Calculated properties

At the DFT (PBEsol) level, the neutral Ag_Sn defect (site 2 of 2) in hexagonal Sn₂Ag₃Au₃ (space group P6̄m2) (24-site supercell) shows a mean outward shift of the defect site's first shell of neighbours of -0.042 Å and a largest shift of a host atom of 0.049 Å.
According to r2SCAN meta-GGA, the (112̄0) trigonal lutetium(III) fluoride surface (space group P3̄m1) (slab thickness = 5.8 Å) has an electron affinity of 1.28 eV.
According to DFT (PBEsol), rhombohedral IrPd (space group R3̄m) has a density of states within about 0.2 eV of the Fermi level of 1.242 states/eV per atom and a mean Fermi velocity of 4.055 10⁵ m/s.
At the DFT (PBEsol) level, the (010) monoclinic HfY₂SiO₇ surface (space group Cm) (slab thickness = 13.8 Å) shows a mean distance to the nearest neighbour of 1.852 Å, a distance between the film's outermost nuclei of 12.77 Å and a shortest distance between two atoms of 1.623 Å.
At the DFT (PBE) level, an ultrathin sheet of SnGeH (H → Cl in the outermost H layer) shows a mean distance to the nearest neighbour of 2.399 Å, a height between the outermost atoms of 8.887 Å and a distance from a replaced site to the nearest atom of the rest of the film of 2.352 Å.
At the PBE+D3(BJ) level, a neutral O vacancy (next to 3 Ir) in IrPtO4 (space group P-3m1) (24-atom cell, from the pure elements) shows a formation energy of 2.56 eV.
At the DFT (PBE) level, the neutral V_Si defect (next to 4 Ge, 5 Mo and 1 Si) in tetragonal Mo₃WGe₄Si₄ (space group P4mm) (24-atom cell, chemical potentials of the pure elements) shows a formation energy of 2.30 eV.
At the DFT (PBE) level, the (112̄0) hexagonal NbZrN₂ surface (space group P6̄m2) (slab thickness = 6.1 Å) shows a mean distance to the nearest neighbour of 2.101 Å, a distance between the film's outermost nuclei of 4.590 Å and a shortest distance between two atoms of 2.007 Å.